Computed values

formula; symmetry; method; elastic shear modulus [GPa]; Young modulus [GPa]
AlGeSb; P3̄m1, no. 164; r2SCAN+rVV10; 33; 83